First-principles data

InGaZnO4 quenched into the amorphous state at 270 K ps⁻¹, Ga atom (with a share of the trapped electrons; neighbours O at 1.85, 1.92 and 1.96 Å; nearest metal In at 2.76 Å; 1.69 Å from the defect) at an O vacancy (charge 0; the missing O was bonded to 1 In, 1 Ga and 2 Zn; nearest metals Ga at 1.7 Å, In at 1.8 Å, Zn at 2.5 Å, Zn at 2.6 Å and Ga at 3.4 Å) / r²SCAN ΔSCF (remark: not checked against measurements; a learned potential made the glass) / Ga 2p BE shift vs. mean Ga BE of the defect-free film: -0.46 eV
SnCl4 adsorbed on hydroxylated α-Al2O3(0001), with 15.3 bridging OH per nm², coverage 0.73 per nm², intact / rev-vdW-DF2//r²SCAN+rVV10 (remark: not checked against measurements; a bond of the surface opens) / adsorption energy, negative when adsorption is favourable: -0.99 eV
amorphous HfO2 capacitor with TiN(001) electrodes and 5.2 excess O atoms per nm², Ti atom (bonded to 2 O at 1.74 to 1.86 Å and 2 N at 1.96 to 2.00 Å; 1.6 Å from the defect's centre; 1.0 Å outside the electrode's outer plane) at a Ti vacancy (in the electrode's outer plane) in a stack / PBEsol ΔSCF on r²SCAN geometries (remark: atoms' shifts narrowly missed their lab check; one small model of the interface; the stack has a lower, rebuilt form; atoms move off their sites) / Ti 2p3/2 binding energy relative to the Fermi level, calibrated to one measured line: 456.49 eV / Ti 2p XPS chemical shift from the mean line of the electrode interior in the defect-free stack: 0.99 eV / Ti 2p core-level shift in the initial-state approximation, relative to the average for atoms inside the electrode in the absence of the defect: 0.15 eV / final-state shift ΔE_final(Ti 2p) from the defect-free electrode-interior average: 0.84 eV
pristine copper (111) substrate, C atom (bonded to 3 C, and to Cu of the surface) of intact adsorbed benzaldehyde, adsorbed at an areal density of 1.14/nm² / PBEsol ΔSCF on r²SCAN+rVV10 geometries (remark: not checked against measurements) / core-level C 1s binding-energy shift (relative to C bonded to 3 C in gaseous benzaldehyde, after adding the adsorbate-free surface's work function): -1.31 eV
clean (0001) surface of ruthenium, reaction Ta(NtBu)(NMe2)3 → Ta(NtBu)(NMe2)2* + NMe2* (Ta(NtBu)(NMe2)3 = (tert-butylimido)tris(dimethylamido)tantalum) at a full inhibitor layer of aniline (bound by aniline → C6H6N* + ½ H2; 1.9 per nm²), less one molecule per cell,, 1.57 nm² surface unit cell, gas-phase pressure of 10 Pa / transition-state theory on optB88-vdW//r²SCAN+rVV10 (remark: not checked against measurements; the product can fall back, so it assumes a further step that takes 1 s; with estimated vibrations) / log10 of the net rate per site in s⁻¹ at 150 °C, ignoring competing reactions: -7.9 / log10 of the net rate per site in s⁻¹ at 250 °C, ignoring competing reactions: -6.2 / log10 of the net rate per site in s⁻¹ at 350 °C, ignoring competing reactions: -5.6
gas-phase dissociative electron attachment e⁻ + SiEt(NMe2)3 → SiEt(NMe2)2 + NMe2⁻ / r²SCAN-D4//ωB97X-D3(BJ) (remark: not checked against measurements) / 0 K thermochemical limit for the reaction: 3.36 eV
shorted FeCAP made of (001)-oriented Pca21 Hf0.5Zr0.5O2 and (111)-oriented, titanium-terminated TiN electrodes, 8 cation planes thick, ordered alloy, rock-salt TiN strained to fit the film, abrupt single-domain model, polarization counted from cubic fluorite, with 1/2 N added for each outermost cation at its top interface, polarized toward the top interface, at the interface that the polarization points toward / r²SCAN+rVV10 (remark: not checked against measurements; the film reconstructed here) / surface density of contacts between the film's Zr and the electrode's Ti: 11.4 per nm² / shortest distance from a film zirconium atom to an electrode titanium atom: 2.87 Å / average Zr(film)–Ti(electrode) bond length: 3.14 Å / surface density of contacts between the film's Hf and the electrode's Ti: 12.6 per nm² / shortest distance from a film hafnium atom to an electrode titanium atom: 2.90 Å / average Hf(film)–Ti(electrode) bond length: 3.40 Å
beta-Si3N4 in P63/m, Mg on Si's site next to a vacancy of N, charge -2, spin 1/2, on the N site with 3 Si at a mean 1.73 Å, about Cs symmetry, nucleus: Si with 3 N at 1.77 to 1.78 Å, 2.95 Å from the atom with the most spin / hybrid DFT (HSE06) / Voronoi spin population of the atom: 0.283 electrons / s-projected spin magnetization within the atom's PAW sphere: 0.076 electrons / p-orbital spin population in the atom's PAW sphere: 0.092 electrons / Nd↑ − Nd↓ in the atom's PAW sphere: 0.005 electrons
SiO2/Si3N4 interface, N atom (bonded to 1 H at 1.01 Å and 2 Si at 1.70 to 1.74 Å; 5.1 Å from the defect's centre; 2.9 Å into the amorphous Si3N4 from the interface) at an N vacancy (charge -3; 5.8 Å into the amorphous Si3N4 from the interface) in a stack / hybrid DFT (HSE06) (remark: one small model of the interface; atoms move off their sites) / N IAO charge (ground state): -1.03 e
amorphous SiO2 slab terminated with OH at an areal density of 4.1 nm⁻², etch step (*O)SiF3 + PF5(g) → *OPF4 + SiF4(g) (PF5 breaking the last Si-O back bond; once the site has reacted with 2 HF), reacting Si initially has nearest neighbors F at 1.56, 1.57 and 1.57 Å and O at 1.60 Å and loses its bond to the one at 1.60 Å, 1.45 nm² cell / r²SCAN+rVV10 (remark: one patch of a glass that a learned potential made; one site of one small amorphous model; the surface is metastable, as it has a lower form) / zero-point energy correction to the barrier relative to the adsorbed reactant: 0.01 eV / zero-point vibrational energy (ZPVE) contribution to the transition state energy relative to isolated reactants: 0.03 eV / ΔZPE_ads (before reaction): 0.02 eV / change in zero-point energy from isolated reactants to isolated products: -0.01 eV
amorphous HfO2 with 6.7 OH per nm², reaction HexSH → C6H13S* + H* (by S-H scission; HexSH = hexanethiol), 1.19 nm² cell, gas at 10 Pa / transition-state theory on HSE06-D3(BJ)//r²SCAN+rVV10 (remark: r2SCAN+rVV10 missed its lab check on sticking probabilities; one patch of a glass that a learned potential made; other bonds change too; the product can fall back, so it assumes a further step that takes 1 s; with estimated vibrations) / log10 of the net rate per site in s⁻¹ at 150 °C, ignoring competing reactions: -3.1 / log10 of the net rate per site in s⁻¹ at 250 °C, ignoring competing reactions: -3.5 / log10 of the net rate per site in s⁻¹ at 350 °C, ignoring competing reactions: -5.3 / log10 of the net rate per site in s⁻¹ at 450 °C, ignoring competing reactions: -6.6
alpha-Co, substitutional iron (Fe_Co) / RPBE / site-projected magnetic moment at the solute, μ_solute: 2.6 μ_B / ΔM_tot (defective minus pristine cell): 0.9 μ_B
dissociative attachment process e + IrF3(OH) → F⁻ + IrF2(OH) in the gas phase / r²SCAN-D4//ωB97X-D3(BJ) (remark: not checked against measurements) / 0 K thermochemical limit for the reaction: 0.85 eV
the aqueous equilibrium [Cu(NH3)3(H2O)2]²⁺ + NH3 ⇌ [Cu(NH3)4(H2O)]²⁺ + H2O / r²SCAN-D4/SMD//B3LYP-D4 with 12 explicit outer waters (remark: the same calculation in ωB97M-V/SMD missed its lab check; the method's mean absolute error on like measurements is 1.9 log units) / log stability constant (log₁₀ K) at 25 °C: 1.9
clean (110) surface of molybdenum, reaction MoCl5 → MoCl4* + Cl* at a full inhibitor layer of pyridine (bound by pyridine → C5H4N* + ½ H2; 4.6 per nm²), in-plane cell area 1.54 nm² / optB88-vdW//r²SCAN+rVV10 (remark: not checked against measurements; other bonds change too) / ΔE_rxn (separated reactants → adsorbed products): -1.66 eV
(2×1)-reconstructed Si(100) surface with each dimer atom capped by a single F, etch step (*Si)SiF3 + HCl(g) → *SiH + SiClF3(g) (HCl breaking the last Si-Si back bond; once the site has reacted with 2 F2), A_cell = 1.18 nm² / HSE06-D3(BJ)//r²SCAN+rVV10 with a ωB97M-V cluster correction (remark: not checked against measurements) / energy of adsorption before reaction (negative = favourable): -0.13 eV
CH3CN adsorbed on Ni/Si-terminated NiSi(010) (axes b < a < c) / optB88-vdW//rev-vdW-DF2 (remark: the same calculation in rev-vdW-DF2 missed its lab check on binding energies) / adsorption Gibbs free energy ΔG_ads(T, p) at T = 200 °C and p = 10 Pa, harmonic approximation: -0.47 eV / adsorption Gibbs free energy ΔG_ads(T, p) at T = 300 °C and p = 10 Pa, harmonic approximation: -0.21 eV / adsorption Gibbs free energy ΔG_ads(T, p) at T = 400 °C and p = 10 Pa, harmonic approximation: 0.04 eV
sp²-bonded a-BN, reaction B-N + NH3 → B-NH2 + H-N of one molecule with one B-N bond, one bond chosen as representative, 1.5 Å long, coordination 3 N at the attacked B and 3 B at the leaving N, angles to the bond at that N 114° and 115° / rev-vdW-DF2 on r²SCAN+rVV10 geometries (remark: barely checked against measurements; the glass is a bond-switching model; other bonds change too; probably about 0.2 eV too low, to judge by coupled cluster on molecules; the highest of 2 saddles; includes the molecule's move from another atom, where it may react more easily) / activation energy relative to the molecule's lowest-energy state next to the bond: 1.89 eV
single gas-phase pair of neutral Ar and Tl atoms, lowest-energy electronic solution found / scalar-relativistic r²SCAN / gap from the lowest to the next electron configuration found with the atoms 0.3 Å apart: 0.04 eV / gap from the lowest to the next electron configuration found with the atoms 0.35 Å apart: 0.58 eV / gap from the lowest to the next electron configuration found with the atoms 0.4 Å apart: 0.08 eV / gap from the lowest to the next electron configuration found with the atoms 0.45 Å apart: 0.32 eV / gap from the lowest to the next electron configuration found with the atoms 0.5 Å apart: 0.52 eV / gap from the lowest to the next electron configuration found with the atoms 0.6 Å apart: 0.32 eV
cyclo[CCHCHCHCH](ads) → CHCHCHCHC(ads) on Rh(111) / optB88-vdW//rev-vdW-DF2 (remark: not checked against measurements) / ΔE_rxn (species adsorbed separately): -0.51 eV
binding of C2H6O7P2²⁻ to [Ru(H2O)6]³⁺ in water to give [Ru(C2H6O7P2)(H2O)4]⁺ and 2 H2O, ligand, in any protonation state: 1-hydroxyethane-1,1-diphosphonate / ωB97M-V/SMD//B3LYP-D4 with no outer waters (remark: this method missed its lab check; the method's mean absolute error on like measurements is 8.1 log units) / log stability constant (log₁₀ K) at 25 °C: 25.9 / standard free energy of reaction (ΔG°_r, 25 °C): -147.9 kJ mol⁻¹
(Mg, Si)-codoped w-AlN with Mg on 8.33% and Si on 8.33% of cation sites, (0001)-oriented film at +3% biaxial strain, single Al40Mg4Si4N48 special quasirandom structure / r²SCAN+rVV10 / mean BEC of N perpendicular to c: -2.54 e / mean Born dynamical charge of N along [0001] or [001] (c axis): -2.72 e
ferroelectric Pca2_1 Hf0.5Zr0.5O2(001) film sandwiched between W(110) electrodes under short-circuit conditions, 8 cation planes thick, ordered alloy, bcc W strained to fit the film, abrupt single-domain model, polarization counted from cubic fluorite, with 1/6 O removed for each outermost cation at its top interface, at the top electrode / r²SCAN+rVV10 (remark: this method missed its lab check; includes any change in the interface's bonding) / electron barrier change ΔΦn upon polarization switching (away from the electrode minus toward it): -0.18 eV / change in electron Schottky barrier height on polarization reversal, scaled to a thick film (P away from minus toward the electrode): -0.17 eV / λ_eff of the electrode/film interface: -0.014 Å
gas-phase dissociation Rh(hfac)(cod)⁻ → Rh(cod)⁻ + hfac, cod: 1,5-cyclooctadiene, hfac: hexafluoroacetylacetonato / ωB97M-V//ωB97X-D3(BJ) (remark: not checked against measurements; a ground state's spin is unsure) / 0 K dissociation energy: 6.10 eV